1. Ru(0001), with a full layer of H in fcc hollows, C atom (in C12H31MoN4, which has no bond to the surface; bonded to 3 H and C; one of 6 alike) of reacted Mo(NtBu)2(NMe2)2 (turned into C12H31MoN4 (with H from the slab, with no bond to the surface)), coverage 0.63 per nm²: r2SCAN ΔSCF on r2SCAN+rVV10 geometries (remark: not checked against measurements; other products may be lower; the hole is probably overscreened in this small cell; a charge-transfer final state, so the main line may lie higher) core-level C 1s binding-energy shift (relative to C bonded to 3 H and C in gaseous Mo(NtBu)2(NMe2)2, after adding the adsorbate-free surface's work function) 1.04 eV, final-state (screening) part of the C 1s shift (relative to C bonded to 3 H and C in gaseous Mo(NtBu)2(NMe2)2, after adding the adsorbate-free surface's work function) -0.85 eV
2. (0001) surface of β-Si₃N₄ with NH₂ and NH coverages of 6.0 and 6.0 nm⁻², C atom (in C4H12HfN2; bonded to 3 H and N; one of 4 alike) of the adsorbed product of the step N-H* + N-Hf(NMe2)3* → (N)2Hf(NMe2)2* + HNMe2 (earlier: Hf(NMe2)4 binds at N-H and loses NMe2 as HNMe2), coverage 0.67 × 10¹⁴ cm⁻²: PBEsol ΔSCF on r2SCAN+rVV10 geometries (remark: not checked against measurements; the product may have lower forms) carbon 1s core-electron binding-energy shift relative to C bonded to 3 H and N in gaseous Hf(NMe2)4, averaged over 8 such atoms -1.16 eV